Computed values

niobium gallium carbide [R3m] by r2SCAN → interband imaginary permittivity ε″ at 0.5 eV 16, interband imaginary permittivity ε″ at 0.75 eV 21, interband imaginary permittivity ε″ at 1 eV 18, interband imaginary permittivity ε″ at 1.25 eV 18, interband imaginary permittivity ε″ at 1.5 eV 22, interband imaginary permittivity ε″ at 2 eV 20
SrAu5Ga [I-4m2] by r2SCAN → interband imaginary permittivity ε″ at 3 eV 8.3, interband imaginary permittivity ε″ at 5 eV 5.4
Ga8Rh2Co [C2/m] by r2SCAN → interband imaginary permittivity ε″ at 3 eV 18, interband imaginary permittivity ε″ at 5 eV 12
SrRuOsP2 [I-4m2] by r2SCAN → interband imaginary permittivity ε″ at 3 eV 12, interband imaginary permittivity ε″ at 5 eV 5.2
Zn4AgRhLa2 [Amm2] by r2SCAN → interband imaginary permittivity ε″ at 0.5 eV 86, interband imaginary permittivity ε″ at 0.75 eV 41, interband imaginary permittivity ε″ at 1 eV 31, interband imaginary permittivity ε″ at 1.25 eV 31, interband imaginary permittivity ε″ at 1.5 eV 23, interband imaginary permittivity ε″ at 2 eV 21
Ag4Cu2Ba3 [C2/m] by r2SCAN → interband imaginary permittivity ε″ at 0.5 eV 27, interband imaginary permittivity ε″ at 0.75 eV 27, interband imaginary permittivity ε″ at 1 eV 17, interband imaginary permittivity ε″ at 1.25 eV 18, interband imaginary permittivity ε″ at 1.5 eV 23, interband imaginary permittivity ε″ at 2 eV 12
ScMn3Rh4 [Im-3m] by r2SCAN → interband imaginary permittivity ε″ at 3 eV 15, interband imaginary permittivity ε″ at 5 eV 12
Sn2Zn2Mg2La [R-3m] by r2SCAN → interband imaginary permittivity ε″ at 0.5 eV 37, interband imaginary permittivity ε″ at 0.75 eV 27, interband imaginary permittivity ε″ at 1 eV 30, interband imaginary permittivity ε″ at 1.25 eV 34, interband imaginary permittivity ε″ at 1.5 eV 27, interband imaginary permittivity ε″ at 2 eV 27
dicopper tin trisulfide [Cc] by r2SCAN → interband imaginary permittivity ε″ at 0.5 eV 5.1, interband imaginary permittivity ε″ at 0.75 eV 6.2, interband imaginary permittivity ε″ at 1 eV 6.8, interband imaginary permittivity ε″ at 1.25 eV 7.6, interband imaginary permittivity ε″ at 1.5 eV 7.2, interband imaginary permittivity ε″ at 2 eV 5.9
TiFe4Sn [F-43m] by r2SCAN → interband imaginary permittivity ε″ at 0.5 eV 102, interband imaginary permittivity ε″ at 0.75 eV 55, interband imaginary permittivity ε″ at 1 eV 37, interband imaginary permittivity ε″ at 1.25 eV 28, interband imaginary permittivity ε″ at 1.5 eV 31, interband imaginary permittivity ε″ at 2 eV 22
Nb2ZrHfGe2 [I4mm] by r2SCAN → interband imaginary permittivity ε″ at 3 eV 16, interband imaginary permittivity ε″ at 5 eV 9.9
SrMg2AuSi [I4mm] by r2SCAN → interband imaginary permittivity ε″ at 3 eV 11, interband imaginary permittivity ε″ at 5 eV 4.8
Ca2Rh5InAs2 [P4/mbm] by r2SCAN → interband imaginary permittivity ε″ at 0.5 eV 43, interband imaginary permittivity ε″ at 0.75 eV 34, interband imaginary permittivity ε″ at 1 eV 29, interband imaginary permittivity ε″ at 1.25 eV 24, interband imaginary permittivity ε″ at 1.5 eV 24, interband imaginary permittivity ε″ at 2 eV 19
CuNi2Fe [I4/mmm] by r2SCAN → interband imaginary permittivity ε″ at 3 eV 12, interband imaginary permittivity ε″ at 5 eV 5.3
LaAg3In2 [Cmmm] by r2SCAN → interband imaginary permittivity ε″ at 3 eV 9.2, interband imaginary permittivity ε″ at 5 eV 5.4
AuPdMgSc [F-43m] by r2SCAN → interband imaginary permittivity ε″ at 0.5 eV 132, interband imaginary permittivity ε″ at 0.75 eV 32, interband imaginary permittivity ε″ at 1 eV 10, interband imaginary permittivity ε″ at 1.25 eV 5.0, interband imaginary permittivity ε″ at 1.5 eV 3.4, interband imaginary permittivity ε″ at 2 eV 4.7